When BeCd4SSe4 (Imm2) is calculated with PBEsol, the theoretical E_g (direct) is 0.752 eV.